First-principles data

When SrInSn [#187] is calculated with r²SCAN, the theoretical band gap is 0.00 eV. When Gd3Fe4CmO12 [Pm] is calculated with r2SCAN+U shifted to the HSE06 gap, the direct-transition absorption onset at α = 1 × 10⁴ cm⁻¹ is 3.71 eV, the theoretical energy difference ΔE (absorption onset minus band gap) is 0.06 eV, the direct-transition absorption onset at α = 10 × 10⁴ cm⁻¹ is 3.92 eV, the absorption coefficient at 589 nm from direct transitions is 0.00 per μm and the theoretical maximum power conversion efficiency of a 0.5 μm thick solar cell from direct absorption is 0.6 %. We ran r2SCAN+rVV10 on MnC6H2O4N2·2H2O [P-1, #2] and found that its second-order elastic constant C<sub>24</sub> is 2.6 GPa, its second-order elastic constant C<sub>25</sub> is -9.4 GPa, its second-order elastic constant C<sub>26</sub> is -8.5 GPa, its second-order elastic constant C<sub>34</sub> is -10.4 GPa, its second-order elastic constant C<sub>35</sub> is -33.6 GPa and its second-order elastic constant C<sub>36</sub> is -7.4 GPa. When Y<sub>5</sub>Si<sub>2</sub>Bi [#140] is calculated with r²SCAN, the mean-field ordering temperature is 209 K, the Weiss constant θ is 203 K and the magnon bandwidth W is 423 meV. When Ca2Hf3O8 [C2/m] is calculated with GW (G₀W₀@r2SCAN), the theoretical lowest direct bandgap is 6.79 eV, the quasiparticle residue at the top of the valence band is 0.78, the quasi-particle pole strength at the conduction band bottom is 0.83, the theoretical fundamental gap including spin–orbit effects is 6.64 eV and the theoretical lowest direct bandgap including spin-orbit interaction is 6.79 eV. When CaCu<sub>4</sub>Au<sub>8</sub> [#139] is calculated with r²SCAN, the electronic density of states N(E<sub>F</sub>) with SO coupling is 0.26 per eV per atom. When LaY<sub>3</sub>Pd<sub>4</sub> [#6] is calculated with r²SCAN, the Pd 4d orbital occupancy per atom is 9.3 and the DOS-weighted average of E − E<sub>F</sub> over occupied Pd 4d states is -3.41 eV. We ran r²SCAN on La<sub>6</sub>TeO<sub>12</sub> [#148] and found that its hole effective mass in the ab plane is 4.5 mₑ and its hole effective mass along c is 11 mₑ. We ran r2SCAN+rVV10 on inverse perovskite La<sub>3</sub>SnN and found that its minimum La–N interatomic distance is 2.54 angstrom and its minimum La–Sn interatomic distance is 3.60 angstrom. When Cs<sub>2</sub>Hf<sub>2</sub>O<sub>5</sub> [#12] is calculated with r²SCAN, the formation energy is -3.03 eV per atom. We ran r2SCAN+U on TiVO<sub>4</sub> [#12] and found that its Weiss constant θ is 9.1 K. When Y2HfPt4Ga3 [P-4m2] is calculated with r²SCAN, the absorptive part of the interband relative permittivity at 3 eV is 9.6 and the absorptive part of the interband relative permittivity at 5 eV is 8.9. When Pd3Bi2S2 [C2/m] is calculated with r²SCAN, the second-order elastic constant C<sub>46</sub> is 3.1 GPa. We ran r²SCAN on δ-Y<sub>2</sub>S<sub>3</sub> and found that its m<sub>e</sub>* along b is 0.40 mₑ, its electron mass in a direction 3° away from the perpendicular to the b–c plane is 1.1 mₑ and its m<sub>e</sub>* at 3° from c is 3.8 mₑ. When Y3In [I4/mmm] is calculated with r²SCAN, the Y 4d orbital occupancy per atom is 2.1, the DOS-weighted average of E − E<sub>F</sub> over occupied Y 4d states is -1.07 eV, the In 5s orbital occupancy per atom is 1.2, the DOS-weighted average of E − E<sub>F</sub> over occupied In 5s states is -5.59 eV, the In 5p orbital occupancy per atom is 2.5 and the DOS-weighted average of E − E<sub>F</sub> over occupied In 5p states is -1.64 eV. We ran r²SCAN on V3Cr3As2 [R32] and found that its magnetic moment at the V site is -0.41 μB and its magnetic moment at the Cr site is 0.78 μB.